| crystal | space group | case | functional | result |
|---|---|---|---|---|
| Mg<sub>2</sub>CdZnO<sub>4</sub> | Cm, monoclinic | under biaxial strain of +1% in the (001) plane | DFT-r2SCAN | low-frequency dielectric constant 7.7 |
| CaCo<sub>2</sub>SiGa | I4mm, tetragonal | - | DFT-PBEsol | softest optical mode frequency at q = 0 (negative if unstable) 157.0 cm⁻¹ |